{"formula": "gaseous Cu(NEtMe)", "case": "name: (ethylmethylamido)copper", "xc": "binary-encounter-Bethe (BEB) theory on G0W0 levels//ωB97X-D3(BJ)", "remark": "not checked against measurements", "total EI cross section (8 eV) [Å²]": 0.188, "total EI cross section (10 eV) [Å²]": 0.652, "total EI cross section (12 eV) [Å²]": 1.34, "total EI cross section (15 eV) [Å²]": 3.02, "total EI cross section (20 eV) [Å²]": 6.33, "total EI cross section (30 eV) [Å²]": 11.0}
{"formula": "gaseous In(OH)(Me-amd)2", "case": "name: bis(N,N'-dimethylacetamidinato)(hydroxo)indium", "xc": "binary-encounter-Bethe (BEB) theory on G0W0 levels//ωB97X-D3(BJ)", "remark": "not checked against measurements", "total EI cross section (8 eV) [Å²]": 0.0711, "total EI cross section (10 eV) [Å²]": 0.929, "total EI cross section (12 eV) [Å²]": 2.60, "total EI cross section (15 eV) [Å²]": 6.14, "total EI cross section (20 eV) [Å²]": 14.2, "total EI cross section (30 eV) [Å²]": 26.0}